| Compound | Space group | Functional | Absorption threshold for vertical transitions at α = 1 μm⁻¹ [eV] | Calculated absorption onset relative to the band gap [eV] | Absorption threshold for vertical transitions at α = 10 μm⁻¹ [eV] | Direct optical absorption coefficient α at λ = 589 nm [per μm] | Ideal solar cell efficiency for a 0.5 μm thick absorber with direct absorption only [%] |
|---|---|---|---|---|---|---|---|
| Sr2NiBr6 | P21/c | r2SCAN+U+rVV10 shifted to the HSE06 gap | 3.74 | 0.03 | 4.09 | 0.00 | 0.4 |
| Cs2S2O7 | C2/c | r2SCAN shifted to the HSE06 gap | 8.25 | 1.13 | 8.86 | 0.00 | 0.0 |